{"formula": "HfZrO4", "sg": "#7", "case": "tungsten–vacancy complex (W_Hf–V_Hf), polar orthorhombic phase, Hf and Zr in alternate (001) planes, charge -3, spin 1/2, about C1 symmetry, nucleus: O with 1 W at 2.02 Å, 2 Zr at 2.15 to 2.26 Å and 1 Hf at 2.37 Å, 2.02 Å from the atom with the most spin", "xc": "HSE", "¹⁷O A-tensor eigenvalue of smallest magnitude [MHz]": 4.59, "intermediate-magnitude principal value of the ¹⁷O hyperfine tensor [MHz]": -6.56, "largest-magnitude principal value of the ¹⁷O hyperfine tensor [MHz]": 6.98, "A_iso^core(¹⁷O) [MHz]": 0.98}
{"formula": "WZ AlN(0001) between (0001)-oriented ruthenium plates with no voltage across them", "case": "8 cation planes thick, hcp Ru strained to fit the film, abrupt single-domain model, with 1/3 N removed for each outermost cation at its top interface", "xc": "RPBE on r2SCAN+rVV10 geometries", "remark": "not checked against measurements; a band edge may be pinned at the Fermi level", "difference in average electron barrier height of the two interfaces (polarization up minus down) [eV]": -1.04}
{"formula": "ScN", "sg": "#225", "case": "cleavage along the (110) plane, cleaved between atomic layers 1.59 Å apart, each surface terminated by both Sc and N", "xc": "r²SCAN", "remark": "not checked against measurements", "relaxed W_sep (1×1 cell, total for the two surfaces) [J m⁻²]": 5.91, "rigid W_sep (both faces together, unrelaxed) [J m⁻²]": 6.68, "peak tensile stress in unrelaxed cleavage [GPa]": 42.0, "opening displacement at peak traction [Å]": 0.6, "unrelaxed cleavage energy per broken bond [eV]": 1.49}
{"formula": "quartz (SiO2)", "sg": "#154", "case": "boron–germanium complex (B_Si–Ge_Si), net spin moment: 2 μB for charge +1, 1 μB for charge 0, metastable defect configuration for charge 0", "xc": "HISS", "remark": "such values missed their lab check", "vertical optical emission energy, conduction band to defect, charge +1 before capture [eV]": 6.27, "vertical optical transition energy for hole ionization at q = +1 [eV]": 2.70}
{"formula": "monoclinic HfO2", "sg": "P21/c", "case": "Sn on Hf's site next to Ti on Hf's site, charge -1, spin 1/2, about C1 symmetry, nucleus: O with 1 Ti at 2.02 Å and 2 Hf at 2.03 to 2.09 Å, 2.02 Å from the atom with the most spin", "xc": "HSE", "¹⁷O A-tensor eigenvalue of smallest magnitude [MHz]": 1.01, "intermediate-magnitude principal value of the ¹⁷O hyperfine tensor [MHz]": 5.44, "largest-magnitude principal value of the ¹⁷O hyperfine tensor [MHz]": 7.55, "A_iso^core(¹⁷O) [MHz]": -0.37}
{"formula": "Ti2N", "sg": "#136", "case": "interstitial boron (B_i) diffusion", "xc": "RPBE on rescaled r2SCAN geometries", "remark": "not checked against measurements", "E_m along [001] (no ZPE) [eV]": 0.53, "E_m along [001] (incl. r2SCAN ZPE) [eV]": 0.50}
{"formula": "CuAu-ordered GaAlAs2", "sg": "P-4m2", "case": "interstitial Fe, an ordered alloy", "xc": "r2SCAN with HSE06 band edges", "remark": "a lower state may be missing; less sure for a partly filled d or f shell; a charge may not be stable", "(2+/+) level relative to the valence band maximum [eV]": 0.23, "(2+/+) level's depth below the conduction band minimum [eV]": 1.62}
{"formula": "SiO2 on 4H-SiC(11-20)", "case": "O atom (bonded to 3 Si at 1.75 to 1.85 Å; 4.2 Å from the defect's centre; 0.6 Å into the amorphous SiO2 from the interface) at an O vacancy (charge +2; 1.7 Å into the amorphous SiO2 from the interface) in a stack", "xc": "r2SCAN ΔSCF on HSE06 geometries", "remark": "atoms' shifts narrowly missed their lab check; one small model of the interface; a bond of the stack has broken", "O 1s binding energy shift relative to the average inside the defect-free amorphous SiO2 [eV]": 1.77}